DFT results

| formula | symmetry | functional | energy of mixing from AgBr and AgI in the Fm-3m structure [meV/atom] |
|---|---|---|---|
| Ag2IBr | P4/mmm | AM05 | 3.229 |